First-principles data

tetragonal Mo1 Si4 W1 (No. 123), (110) facet, 9.0 Å film | optB88-vdW (remark: doubtful: it includes the strain energy of another functional's geometry) | E_surf 2.3 J m⁻²
3R-MoTe2, atomically thin sheet, 3 layers | rev-vdW-DF2 | cleavage energy 0.4 J m⁻²
monoclinic Co1 Ni6 (No. 12), (100) facet, 5.0 Å film | DFT-PBEsol | magnetic moment per atom 0.8 Bohr magnetons per atom
As1 Ga1, (110) facet, 18.4 Å film | DFT-PBE | ionization energy 4.9 eV [experimental value: ionisation energy 5.47 eV (single crystal, (110) face, cleaved surface, photoelectric yield spectra)]
rhombohedral Al5 As3 Sb2 (No. 160) | MACE-MPA-0 (machine-learned potential) | arithmetic mean of the Voigt and Reuss shear moduli 28.48 GPa | Young's modulus (Voigt–Reuss–Hill average) 74.44 GPa | elastic modulus C11 106.9 GPa | elastic modulus C12 42.91 GPa | elastic modulus C13 39.97 GPa | elastic modulus C33 119.2 GPa
tetragonal Ir1 La1 Si3 (No. 107), La-site Sr, 1 in 5 | DFT-r2SCAN | a-axis lattice constant 4.281 angstrom | c 9.909 angstrom | average bond length at the dopant site (17 nearest neighbors) 3.281 angstrom | volumetric strain based on volume per atom 0.103 %
trigonal Al1 Ga1 In2 N4 (No. 156) | DFT-PBE | a-axis lattice constant 3.372 angstrom | c 11.05 angstrom | ρ 5.836 g/cc | nearest-neighbor distance averaged over all atoms 2.014 angstrom | closest atom–atom distance 1.882 angstrom
tetragonal As1 W1 (No. 109), (110) facet, 7.1 Å film | DFT (LDA) | density of electronic states g(E) within roughly 0.2 eV on either side of the Fermi level 0.606 states/eV per atom
C15 Laves phase BaPd2 | DFT (LDA) | density of electronic states g(E) within roughly 0.4 eV on either side of the Fermi level 0.302 states/eV per atom
tetragonal Cd1 Si3 Sr1 (No. 107), (100) facet, 9.3 Å film | revPBE+D3(BJ) | workfunction 3.4 eV
monoclinic Si4 Ti1 V1 (No. 11), (010) facet, 5.3 Å film | DFT (LDA) (remark: doubtful: it includes the strain energy of another functional's geometry) | E_surf 2.0 J m⁻²
orthorhombic Pb2 S1 Se1 (No. 31), (100) facet, 6.4 Å film | DFT (LDA) (remark: doubtful: it includes the strain energy of another functional's geometry) | E_surf 0.6 J m⁻²